First-principles data

rhombohedral CaMg2Pd2Sn2 in R-3m, No. 166 by DFT-r2SCAN → unscreened intraband plasma energy 4.72 eV, lowest unscreened intraband plasma energy over electric-field directions 2.78 eV, lowest plasmon excitation energy 13.40 eV, −ε1/ε2 at 633 nm 1.1, total solar absorptance of an opaque surface 38 %, light transmittance τv of a 10 nm layer 60 %
hexagonal Y3Mg3PdAg2 in P-62m, No. 189 by DFT-r2SCAN → unscreened intraband plasma energy 3.69 eV, lowest unscreened intraband plasma energy over electric-field directions 3.01 eV, lowest plasmon excitation energy 10.90 eV, −ε1/ε2 at 633 nm 0.73, total solar absorptance of an opaque surface 34 %, light transmittance τv of a 10 nm layer 37 %
YNi4Ga in Cmmm by DFT-r2SCAN → unscreened intraband plasma energy 4.02 eV, lowest unscreened intraband plasma energy over electric-field directions 3.69 eV, lowest plasmon excitation energy 14.44 eV, −ε1/ε2 at 633 nm 0.36, total solar absorptance of an opaque surface 34 %, light transmittance τv of a 10 nm layer 25 %
ScRh2 in Fd-3m by DFT-r2SCAN → unscreened intraband plasma energy 3.62 eV, lowest plasmon excitation energy 9.49 eV, −ε1/ε2 at 633 nm 0.45, total solar absorptance of an opaque surface 30 %, light transmittance τv of a 10 nm layer 11 %, interband ε2 averaged over 800–2500 nm 62
tetragonal Mg2Ag6Zn in P42/mnm, No. 136 by DFT-r2SCAN → unscreened intraband plasma energy 6.43 eV, lowest unscreened intraband plasma energy over electric-field directions 6.09 eV, lowest plasmon excitation energy 7.54 eV, −ε1/ε2 at 633 nm 4.7, total solar absorptance of an opaque surface 15 %, light transmittance τv of a 10 nm layer 45 %
orthorhombic LaRh2P in Cmcm, No. 63 by DFT-r2SCAN → unscreened intraband plasma energy 3.25 eV, lowest unscreened intraband plasma energy over electric-field directions 2.75 eV, lowest plasmon excitation energy 14.06 eV, total solar absorptance of an opaque surface 48 %, light transmittance τv of a 10 nm layer 27 %, width of the hyperbolic frequency range 0.00 eV
monoclinic Zr4Rh5Ir in C2/m, No. 12 by DFT-r2SCAN → unscreened intraband plasma energy 3.21 eV, lowest unscreened intraband plasma energy over electric-field directions 2.81 eV, lowest plasmon excitation energy 10.94 eV, total solar absorptance of an opaque surface 44 %, light transmittance τv of a 10 nm layer 21 %, width of the hyperbolic frequency range 0.00 eV
AuRh2Te4 in C2/m by DFT-r2SCAN → unscreened intraband plasma energy 3.06 eV, lowest unscreened intraband plasma energy over electric-field directions 2.16 eV, lowest plasmon excitation energy 17.56 eV, total solar absorptance of an opaque surface 46 %, light transmittance τv of a 10 nm layer 22 %, width of the hyperbolic frequency range 0.00 eV
hexagonal La2Zn6Ga3 in P-62m, No. 189 by DFT-r2SCAN → unscreened intraband plasma energy 3.30 eV, lowest unscreened intraband plasma energy over electric-field directions 2.91 eV, lowest plasmon excitation energy 13.15 eV, total solar absorptance of an opaque surface 41 %, light transmittance τv of a 10 nm layer 18 %, width of the hyperbolic frequency range 0.00 eV
tetragonal CaYAuZn in P4mm, No. 99 by DFT-r2SCAN → unscreened intraband plasma energy 4.29 eV, lowest unscreened intraband plasma energy over electric-field directions 3.65 eV, lowest plasmon excitation energy 11.97 eV, −ε1/ε2 at 633 nm 0.77, total solar absorptance of an opaque surface 36 %, light transmittance τv of a 10 nm layer 45 %
Pd3CuSb8 in R-3 by DFT-r2SCAN → unscreened intraband plasma energy 3.37 eV, lowest plasmon excitation energy 15.91 eV, −ε1/ε2 at 633 nm 0.05, total solar absorptance of an opaque surface 36 %, light transmittance τv of a 10 nm layer 13 %, width of the hyperbolic frequency range 0.00 eV
tetragonal Li3Ba2MgBi4 in P-4m2, No. 115 by r2SCAN+rVV10 → unscreened intraband plasma energy 4.46 eV, lowest unscreened intraband plasma energy over electric-field directions 0.13 eV, lowest plasmon excitation energy 11.09 eV, total solar absorptance of an opaque surface 54 %, light transmittance τv of a 10 nm layer 49 %, width of the hyperbolic frequency range 1.16 eV
orthorhombic V4NiGa in Cmmm, No. 65 by DFT-r2SCAN → unscreened intraband plasma energy 4.59 eV, lowest unscreened intraband plasma energy over electric-field directions 3.12 eV, lowest plasmon excitation energy 18.25 eV, −ε1/ε2 at 633 nm 0.08, total solar absorptance of an opaque surface 38 %, light transmittance τv of a 10 nm layer 21 %
Sc6Ge2Te3S in C2/m by DFT-r2SCAN → unscreened intraband plasma energy 3.23 eV, lowest unscreened intraband plasma energy over electric-field directions 2.29 eV, lowest plasmon excitation energy 16.87 eV, total solar absorptance of an opaque surface 59 %, light transmittance τv of a 10 nm layer 39 %, width of the hyperbolic frequency range 0.10 eV
orthorhombic Mg3RhBi in Pmma, No. 51 by DFT-r2SCAN → unscreened intraband plasma energy 5.01 eV, lowest unscreened intraband plasma energy over electric-field directions 4.10 eV, lowest plasmon excitation energy 12.87 eV, −ε1/ε2 at 633 nm 0.20, total solar absorptance of an opaque surface 39 %, light transmittance τv of a 10 nm layer 27 %
rhombohedral Sr2LaAl9 in R-3m, No. 166 by DFT-r2SCAN → unscreened intraband plasma energy 3.73 eV, lowest unscreened intraband plasma energy over electric-field directions 3.37 eV, lowest plasmon excitation energy 13.16 eV, −ε1/ε2 at 633 nm 0.39, total solar absorptance of an opaque surface 32 %, light transmittance τv of a 10 nm layer 17 %